DFT results

According to ωB97M-V/C-PCM//B3LYP-D4, Si–O bond cleavage in Si(OSiH3)(OH)2-OSiH3 (a cluster model of SiO2) by HF together with H3O⁺ in aqueous solution (3 further explicit waters, etchant at 1 mol/L, its parts already together, an alternative to the lowest path found, associative path) (remark: this method missed its lab check) has a ΔG‡ at 25 °C (maximum rise in G from the reactants or any prior minimum) of 78.4 kJ mol⁻¹.

According to LC-ωPBE-D3(BJ)/SMD//B3LYP-D4, Ga–As bond oxidation in Ga(OH)2(H2O)-AsH2 (GaAs cluster model) by aqueous H2O2 (2 further explicit waters, etchant at 1 mol/L, an alternative to the lowest path found, multistep oxidation) (remark: this method missed its lab check; the metal has fewer neighbors than in many solids, so may react far more easily than its film; the metal may hold too few waters; ωB97M-V's barriers on metals are below measured ones) has a ΔG‡ at 25 °C (maximum rise in G from the reactants or any prior minimum) of 127.9 kJ mol⁻¹.

At the ωB97M-V/SMD//B3LYP-D4 level, the aqueous cleavage of the Al-N bond of Al(OH)2(H2O)-NHAl(OH)2(H2O) (a cluster model of AlN) by acetic acid (3 further explicit waters, etchant at 1 mol/L, a path on which the metal first binds the new group) (remark: this method missed its lab check; the metal has fewer neighbors than in many solids, so may react far more easily than its film; the metal may hold too few waters; ωB97M-V's barriers on metals are below measured ones; forms with a further bridge, which can be much lower, were left out) shows a ΔG‡ at 25 °C (maximum rise in G from the reactants or any prior minimum) of 51.1 kJ mol⁻¹ and a log₁₀(k_TST/s⁻¹) per bond (25 °C, [etchant] = 1 M) of 3.8.

According to ωB97M-V/SMD//B3LYP-D4, the aqueous cleavage of the Si-N bond of Si(NH2)2F-NHSiH3 (a cluster model of silicon nitride) by acetic acid (3 further explicit waters, etchant at 1 mol/L, an alternative to the lowest path found, associative path) (remark: this method missed its lab check; ωB97M-V's Si-N barriers are far below those from measured etch rates) has a ΔG‡ at 25 °C (maximum rise in G from the reactants or any prior minimum) of 48.3 kJ mol⁻¹.

At the r²SCAN-D4/SMD//B3LYP-D4 level, the aqueous cleavage of the Si-O bond of Si(OH)2F-OSiH3 (a cluster model of SiO2) by HF with H3PO4 (3 further explicit waters, etchant at 1 mol/L, its parts already together, associative path) (remark: this method missed its lab check) shows a ΔG‡ at 25 °C (maximum rise in G from the reactants or any prior minimum) of 36.2 kJ mol⁻¹ and a log10(k_Eyring/s⁻¹) per bond at 25 °C with 1 mol/L pre-associated etchant of 6.4.

At the LC-ωPBE-D3(BJ)/SMD//B3LYP-D4 level, the aqueous cleavage of the Si-O bond of C8H24O4Si4 (SMILES C[Si]1(C)O[Si](C)(C)O[Si:1](C)(C)[O:2][Si](C)(C)O1, between its mapped atoms) by OH⁻ (3 further explicit waters, etchant at 1 mol/L, associative path) (remark: this method missed its lab check) shows a ΔG‡ at 25 °C (maximum rise in G from the reactants or any prior minimum) of 95.4 kJ mol⁻¹ and a log₁₀(k_TST/s⁻¹) per bond (25 °C, [etchant] = 1 M) of -3.9.

At the ωB97M-V/C-PCM//B3LYP-D4 level, aqueous Si-N acid hydrolysis of Si(NH2)2(OH)-NHSiH3 (SiN cluster model) with H3O⁺ (3 further explicit waters, etchant at 1 mol/L, an alternative to the lowest path found, associative path) (remark: this method missed its lab check; ωB97M-V's Si-N barriers are far below those from measured etch rates) shows a ΔG‡ at 25 °C (maximum rise in G from the reactants or any prior minimum) of 91.5 kJ mol⁻¹.

At the ωB97M-V/SMD//B3LYP-D4 level, F⁻-induced rupture of the Si–Si bond in the model silicon cluster SiH(SiH3)2-SiH3 in water with NH4⁺ present (3 further explicit waters, etchant at 1 mol/L, its parts already together, associative path) (remark: this method missed its lab check) shows a ΔG‡ at 25 °C (maximum rise in G from the reactants or any prior minimum) of 118.7 kJ mol⁻¹ and a log10(k_Eyring/s⁻¹) per bond at 25 °C with 1 mol/L pre-associated etchant of -8.0.

At the LC-ωPBE-D3(BJ)/SMD//B3LYP-D4 level, the aqueous cleavage of the Si-O bond of Si(OH)-O at a corner of the prism Si6O9, on the edge between its two triangles, whose other corners bear H (a cluster model of SiO2) by H3PO4 (3 further explicit waters, etchant at 1 mol/L, an alternative to the lowest path found, associative path) (remark: this method missed its lab check) shows a ΔG‡ at 25 °C (maximum rise in G from the reactants or any prior minimum) of 82.9 kJ mol⁻¹.

At the PBE0-D3(BJ)/SMD//B3LYP-D4 level, the aqueous cleavage of the B-O bond of B(OH)2-OSi(OH)3 (a cluster model of borosilicate glass) by HF (3 further explicit waters, etchant at 1 mol/L, an alternative to the lowest path found, associative path) (remark: this method missed its lab check) shows a ΔG‡ at 25 °C (maximum rise in G from the reactants or any prior minimum) of 47.3 kJ mol⁻¹.

According to r²SCAN-D4/SMD//B3LYP-D4, the aqueous reaction in which F⁻ breaks the Ge-Ge bond of the Ge model cluster GeH2(OH)-GeH3 (3 further explicit waters, etchant at 1 mol/L, an alternative to the lowest path found, associative path) (remark: this method missed its lab check; rough, as a constrained structure stands in for a saddle; ωB97M-V's barriers for Ge and SiGe are far above those from measured etch rates) has a ΔG‡ at 25 °C (maximum rise in G from the reactants or any prior minimum) of 109.5 kJ mol⁻¹.

According to ωB97M-V/SMD//B3LYP-D4, the aqueous oxidation of the Si-H bond of Si(BH3⁻)(SiH3)(OH)-H (a cluster model of silicon with boron) by H2O2 (3 further explicit waters, etchant at 1 mol/L, one-step oxidation) (remark: this method missed its lab check; B3LYP-D4 and ωB97M-V disagree, so the saddle may be misplaced; probably too high, as this functional overestimates saddles with a long O-O bond) has a ΔG‡ at 25 °C (maximum rise in G from the reactants or any prior minimum) of 142.7 kJ mol⁻¹, a log₁₀(k_TST/s⁻¹) per bond (25 °C, [etchant] = 1 M) of -12.2 and a log10 k_Eyring (second order, per bond, k in L mol⁻¹ s⁻¹, dilute limit, 25 °C) of -12.2.

According to ωB97M-V/SMD//B3LYP-D4, aqueous Si-N acid hydrolysis of SiF3-NH2 (SiN cluster model) with H3O⁺ (3 further explicit waters, etchant at 1 mol/L, associative path) (remark: this method missed its lab check; probably too high, as the hydronium must stay beside the bond; ωB97M-V's Si-N barriers are far below those from measured etch rates) has an effective activation Gibbs energy at 25 °C (maximum rise above the lowest preceding minimum, reactants and off-path minima included) of 59.8 kJ mol⁻¹ and a log₁₀(k_TST/s⁻¹) per bond (25 °C, [etchant] = 1 M) of 2.3.

At the r²SCAN-D4/SMD//B3LYP-D4 level, the aqueous reaction of water with the SiGe model cluster GeH2(SiH3)-SiH3 that breaks the Ge–Si bond (3 further explicit waters, in pure water, direct path with no adduct) (remark: this method missed its lab check; ωB97M-V's barriers for Ge and SiGe are far above those from measured etch rates) shows a ΔG‡ at 25 °C (maximum rise in G from the reactants or any prior minimum) of 197.2 kJ mol⁻¹ and a log10 of the reaction rate per bond in 1/s from the Eyring equation for pure water at 25 °C of -21.8.

According to ωB97M-V/SMD//B3LYP-D4, the aqueous oxidation of the Si-Si bond of Si(OSiH3)(SiH3)2-SiH3 (a cluster model of silicon under its native oxide) by H2O2 (3 further explicit waters, etchant at 1 mol/L, multistep oxidation) (remark: this method missed its lab check) has a ΔG‡ at 25 °C (maximum rise in G from the reactants or any prior minimum) of 109.9 kJ mol⁻¹, a log₁₀(k_TST/s⁻¹) per bond (25 °C, [etchant] = 1 M) of -6.5 and a log10 k_Eyring (second order, per bond, k in L mol⁻¹ s⁻¹, dilute limit, 25 °C) of -6.5.

According to LC-ωPBE-D3(BJ)/SMD//B3LYP-D4, the breaking of the Si-O bond in a cluster model of SiO2, Si(OH)3-OSiH3, on reaction with HF2⁻ in the aqueous phase (no further explicit waters, etchant at 1 mol/L, associative path) (remark: this method missed its lab check; with so few waters the separated reactants lie too high, so the etchant seems too reactive) has a ΔG‡ at 25 °C (maximum rise in G from the reactants or any prior minimum) of 39.3 kJ mol⁻¹ and a log₁₀(k_TST/s⁻¹) per bond (25 °C, [etchant] = 1 M) of 5.9.

At the LC-ωPBE-D3(BJ)/SMD//B3LYP-D4 level, the aqueous reaction of water with the SiO2 model cluster Si(OH)3-OSi(OH)3 that breaks the Si–O bond (1 further explicit water, in pure water, associative path) (remark: this method missed its lab check) shows a ΔG‡ at 25 °C (maximum rise in G from the reactants or any prior minimum) of 108.6 kJ mol⁻¹ and a log10 of the reaction rate per bond in 1/s from the Eyring equation for pure water at 25 °C of -6.2.

According to ωB97M-V/SMD//B3LYP-D4, rupture of the silicon–oxygen bond of the low-k organosilicate model compound Si(CH3)3-OSiH3 by H2SO4 in an aqueous medium (3 further explicit waters, etchant at 1 mol/L, its parts already together, direct path with no adduct) (remark: this method missed its lab check) has a ΔG‡ at 25 °C (maximum rise in G from the reactants or any prior minimum) of 88.1 kJ mol⁻¹ and a log10(k_Eyring/s⁻¹) per bond at 25 °C with 1 mol/L pre-associated etchant of -2.6.

At the ωB97M-V/C-PCM//B3LYP-D4 level, the aqueous cleavage of the Si-N bond of Si(OH)3-NHSiF3 (a cluster model of silicon nitride) by acid hydrolysis with H3O⁺ (3 further explicit waters, etchant at 1 mol/L, associative path) (remark: this method missed its lab check; probably too high, as the hydronium must stay beside the bond; ωB97M-V's Si-N barriers are far below those from measured etch rates) shows a ΔG‡ at 25 °C (maximum rise in G from the reactants or any prior minimum) of 75.7 kJ mol⁻¹ and a log₁₀(k_TST/s⁻¹) per bond (25 °C, [etchant] = 1 M) of -0.5.

At the LC-ωPBE-D3(BJ)/SMD//B3LYP-D4 level, the aqueous cleavage of the Si-Si bond of SiH2(OH)-Si(SiH3)3 (a cluster model of silicon) by HF2⁻ (3 further explicit waters, etchant at 1 mol/L, associative path) (remark: this method missed its lab check) shows a ΔG‡ at 25 °C (maximum rise in G from the reactants or any prior minimum) of 53.1 kJ mol⁻¹ and a log₁₀(k_TST/s⁻¹) per bond (25 °C, [etchant] = 1 M) of 3.5.

At the ωB97M-V/C-PCM//B3LYP-D4 level, HF attack in aqueous solution that breaks the Si–Si bond of SiH(OH)-Si on a (100)-type edge of a ten-atom silicon cage passivated with hydrogen (3 further explicit waters, etchant at 1 mol/L, associative path) (remark: this method missed its lab check) shows a ΔG‡ at 25 °C (maximum rise in G from the reactants or any prior minimum) of 80.0 kJ mol⁻¹ and a log₁₀(k_TST/s⁻¹) per bond (25 °C, [etchant] = 1 M) of -1.2.

At the ωB97M-V/C-PCM//B3LYP-D4 level, the aqueous oxidation of the Ge-Si bond of Ge(SiH3)(OH)2-SiH3 (a cluster model of SiGe) by HO2⁻ (2 further explicit waters, etchant at 1 mol/L, an alternative to the lowest path found, multistep oxidation) (remark: this method missed its lab check; rough, as a constrained structure stands in for a saddle; ωB97M-V's barriers for Ge and SiGe are far above those from measured etch rates) shows a ΔG‡ at 25 °C (maximum rise in G from the reactants or any prior minimum) of 66.7 kJ mol⁻¹.

At the ωB97M-V/C-PCM//B3LYP-D4 level, the aqueous oxidation of the Si-H bond of Si-H on the dimer of a nine-atom cage cut from Si(100) and capped with H (a cluster model of silicon) by H2O2 (3 further explicit waters, etchant at 1 mol/L, multistep oxidation) (remark: this method missed its lab check) shows a ΔG‡ at 25 °C (maximum rise in G from the reactants or any prior minimum) of 142.9 kJ mol⁻¹ and a log₁₀(k_TST/s⁻¹) per bond (25 °C, [etchant] = 1 M) of -12.2.

At the LC-ωPBE-D3(BJ)/SMD//B3LYP-D4 level, the aqueous cleavage of the B-O bond of [B(OH)2F-OSiH3]⁻ (a cluster model of borosilicate glass) by water (helped by H3PO4) (3 further explicit waters, etchant at 1 mol/L, dissociative path) (remark: this method missed its lab check) shows a ΔG‡ at 25 °C (maximum rise in G from the reactants or any prior minimum) of 34.1 kJ mol⁻¹ and a log₁₀(k_TST/s⁻¹) per bond (25 °C, [etchant] = 1 M) of 6.8.